{"formula": "Sn₃S₄Se₂", "case": "2D sheet", "xc": "r2SCAN", "ionisation energy [eV]": 6.4}
{"formula": "BiSbTe₃", "case": "2D sheet", "xc": "r2SCAN+rVV10", "ionisation energy [eV]": 5.3}
{"formula": "InGa₂TeSe₂", "case": "2D sheet, uniaxial ΔL/L_0 = +1% along the in-plane direction orthogonal to a shortest lattice vector", "xc": "SCAN", "remark": "doubtful", "ionisation energy [eV]": 5.4}
{"formula": "TiSn₃Se₈", "case": "2D sheet", "xc": "r2SCAN+D3(BJ)", "ionisation energy [eV]": 6.0}
{"formula": "SnS₂", "case": "2D sheet", "xc": "rSCAN", "ionisation energy [eV]": 7.2}
{"formula": "Ga₂Te₃", "case": "2D sheet, in the unit cell of Sb₂Te₃", "xc": "PBEsol+D3", "ionisation energy [eV]": 5.0}
{"formula": "SnGeS₄", "case": "2D sheet, in the unit cell of SnGeSe₄", "xc": "vdW-DF-cx", "ionisation energy [eV]": 6.9}
{"formula": "WMo₂S₆", "case": "2D sheet, in-plane strain: +4.5%, biaxial", "xc": "HSE06", "ionisation energy [eV]": 6.1}
{"formula": "SnMoS₄", "case": "2D sheet", "xc": "HSEsol", "ionisation energy [eV]": 6.0}
{"formula": "Pb₂SeTe", "case": "2D sheet", "xc": "rMS-RPBEl", "ionisation energy [eV]": 4.2}
{"formula": "GaB₃N₂P₂", "case": "2D sheet, uniaxial ΔL/L_0 = +2% along the in-plane direction orthogonal to a shortest lattice vector", "xc": "LDA", "remark": "doubtful", "ionisation energy [eV]": 5.4}
{"formula": "As₄S₃Te₃", "case": "2D sheet, in-plane strain: -1.5%, biaxial", "xc": "LDA", "remark": "doubtful", "ionisation energy [eV]": 5.7}
{"formula": "Sn₂SeTe", "case": "2D sheet", "xc": "LDA", "ionisation energy [eV]": 4.5}
{"formula": "ScSbSeTe₂", "case": "2D sheet", "xc": "r2SCAN", "remark": "doubtful", "ionisation energy [eV]": 6.0}
{"formula": "CdBr₂", "case": "2D sheet", "xc": "PBEsol", "ionisation energy [eV]": 7.2}
{"formula": "Ga2SeS", "case": "sheet", "xc": "r2SCAN", "remark": "doubtful", "ionisation energy [eV]": 6.1}